With r2SCAN meta-GGA, we obtain for Zr2Co2Ag (P4/mbm) a d ln M/d ln V of 1.61 and a bulk modulus of elasticity of 128 GPa.

With r2SCAN meta-GGA, we obtain for Ba8SnGe2 (C2/m) a density of states at the Fermi level with spin-orbit coupling of 0.37 per eV per atom.

With r²SCAN+rVV10, we obtain for C17H16O2 (P-1) a Bader volume averaged over C sites of 10.3 Å³, a Bader volume averaged over H sites of 6.1 Å³ and a Bader volume averaged over O sites of 17.5 Å³.

With r2SCAN meta-GGA, we obtain for PdPt9Sb2 (P4/mmm) a Bader volume averaged over Pd sites of 14.0 Å³, a Bader volume averaged over Pt sites of 16.7 Å³ and a Bader volume averaged over Sb sites of 14.8 Å³.

With r²SCAN+U, we obtain for K3TiF6 (P-1) a Bader volume averaged over K sites of 20.0 Å³, a Bader volume averaged over Ti sites of 8.0 Å³ and a Bader volume averaged over F sites of 16.8 Å³.

Calculations on Nb4SiSe8 (R3m) with r2SCAN meta-GGA yield a B/G of 1.74, a longitudinal elastic wave velocity (v_l) of 4.55 km s⁻¹, a transverse wave speed c_T of 2.60 km s⁻¹, a mean sound velocity v_m of 2.89 km s⁻¹, a characteristic Debye temperature Θ of 307 K and a minimum lattice thermal conductivity of 0.69 W m⁻¹ K⁻¹.

With r2SCAN meta-GGA, we obtain for MgPt6Ge (P4/mmm) a real relative permittivity (n² − k²) at 633 nm of 5.2 and an absorptive part ε_2 of the complex permittivity for 633 nm light of 36.

Calculations on Rb6IBr5 (C2/m) with r²SCAN + spin-orbit coupling yield a r2SCAN+SOC band gap of 4.47 eV.

Calculations on MgHf2ZrN4 (Imma) with r2SCAN meta-GGA yield a density of electronic states at ε_F of 0.21 per eV per atom.

With r2SCAN meta-GGA, we obtain for La5Pd6 (Cmmm) a CIELAB lightness of 74, an a* value of 1, a b* value of 1 and a chroma (C*_ab) of 2.

Calculations on ScInTeO6 (P-31c) with r2SCAN meta-GGA yield a B/G of 2.11, a longitudinal elastic wave velocity (v_l) of 6.72 km s⁻¹, a transverse wave speed c_T of 3.62 km s⁻¹, a mean sound velocity v_m of 4.04 km s⁻¹, a characteristic Debye temperature Θ of 525 K and a minimum lattice thermal conductivity of 1.5 W m⁻¹ K⁻¹.

With r2SCAN meta-GGA, we obtain for Sc6SbP3S2 (C2/m) a spectral reflectance R(λ) at 450 nm of 36 %, a spectral reflectance R(λ) at 550 nm of 33 %, a spectral reflectance R(λ) at 633 nm of 31 % and a spectral reflectance R(λ) at 650 nm of 31 %.